Calculated properties

According to GW (G0W0@r2SCAN), Th<sub>2</sub>ZnP<sub>2</sub>O<sub>2</sub> [P-4m2] (start: r²SCAN) has a computed bandgap of 0.88 eV. At the r2SCAN level, Ga<sub>2</sub>Hf<sub>5</sub>N<sub>6</sub> [P-3m1] shows a net magnetic moment μ of 0.00 μ_B/atom. According to r2SCAN, Ag<sub>2</sub>GeS<sub>3</sub> [Cmc2<sub>1</sub>] has a theoretical density of 4.76 g/cm³, an E<sub>hull</sub> (compound itself excluded from the hull) of 0 meV/atom and a cohesive energy of 3.38 eV/atom. In the lab, Ag2GeS3 (Cmc21) shows a density of 4.828 g/cm³ (orthorhombic, calculated from lattice parameters, X-ray). At the vdW-DF3-opt2 level, NeArAs<sub>4</sub>O<sub>6</sub> [P6/mmm] shows a theoretical density of 3.21 g/cm³ and an E<sub>hull</sub> (compound itself excluded from the hull) of 127 meV/atom. According to r2SCAN, Pr<sub>2</sub>YPt<sub>2</sub> [C2/m] (remark: 4f moments left out) has a net magnetic moment μ of 0.09 μ_B/atom. According to r2SCAN+rVV10, KCuZrTe<sub>3</sub> [Cmcm] has a net magnetic moment μ of 0.00 μ_B/atom. At the r2SCAN level, Na<sub>3</sub>BaH<sub>5</sub> [Cmcm] shows a ΔE<sub>f</sub> of -0.36 eV/atom. At the r2SCAN level, K<sub>2</sub>VO<sub>2</sub>(PO<sub>4</sub>) [P2<sub>1</sub>/m] shows a net magnetic moment μ of 0.00 μ_B/atom. At the PET-MAD corrected by r2SCAN, by classical dynamics level, KBiF4 [I41/amd] (element: F, temperature: 800, vacancies: 0) shows a log₁₀ D*_F (800 K, perfect crystal, MD with DFT-corrected potential, value or upper limit) of -4.78 cm²/s, a logarithm of the fluorine ion conductivity (or its upper limit) in the pristine crystal at 800 K of 0.42 log₁₀ of S/cm and an Arrhenius barrier E<sub>act</sub> for F diffusion in the ideal crystal, by MD with a DFT-corrected force field of 0.21 eV. At the r2SCAN level, CaRu<sub>3</sub>B<sub>2</sub> [P6/mmm] (remark: the magnetic order is undecided) shows a maximum local magnetic moment of 0.45 μ_B, a magnetization of 0.24 T, a Fermi-level spin polarization magnitude of 48 % and an energy of the lowest non-ferromagnetic order relative to the ferromagnetic state of 3 meV per magnetic atom. According to r2SCAN, Hg<sub>3</sub>Te<sub>2</sub>(0001) surface [P-3m1] has a work function of 5.98 eV. At the HSE06 level, ZrSnBr6 [P312] shows a computed minimum direct energy gap of 2.91 eV.